Computed values

With r²SCAN on HSE06 geometries, we obtain for antisite silicon on the carbon sublattice neighboring a scandium dopant on a silicon site (SiC–ScSi) in 4H-SiC (4H, charge state 0, spin 1/2, kk configuration on C and Si sites, near-C3v point group) a net spin on all the C atoms of 0.25 electrons, a net spin on all the Sc atoms of 0.17 electrons and a net spin on all the Si atoms of 0.58 electrons.